## MoSSe, two-dimensional structure, isotropic in-plane strain of -2%
rSCAN results
ionization potential: 5.77 eV

## Y2Ni2O5 (yttrium nickel oxide) (space group Pbam)
PBE+U results
lattice constant a: 6.135 Å
lattice constant b: 8.878 Å
lattice constant c: 3.809 Å

## La2YLuO6 (lanthanum yttrium lutetium oxide) (space group Pm)
revPBE results
volume: 15.5 Å³ per atom

## InGa3Se4 (indium gallium selenide) (space group Cm), biaxial ε∥ = -0.8%, (100) plane
rev-vdW-DF2 results
calculated smallest direct gap: 0.610 eV